First-principles data

| formula | space group | system | method | remark | result |
|---|---|---|---|---|---|
| Si | Fd-3m | Bi substituting for Si at an intrinsic stacking fault (ISF) on (111), q = 0, including its carrier, as in heavily doped material | HSE06 on r²SCAN geometries (VASP) | not checked against measurements; the cell has little or no gap | ΔE_seg (site adjacent to the fault plane, nearest position, negative = segregation favored) -0.104 eV |
| AlAs | F-43m | O substituting for As at an intrinsic stacking fault (ISF) on (111), defect charge of +1 | PBEsol on r²SCAN geometries | not checked against measurements | dopant segregation energy at the site closest to the fault plane, taken from the side of the polar fault with the lower dopant energy, negative values meaning segregation is favored -0.013 eV; dopant segregation energy at the most favorable site near the fault, taken from the side of the polar fault with the lower dopant energy, negative values meaning segregation is favored -0.044 eV |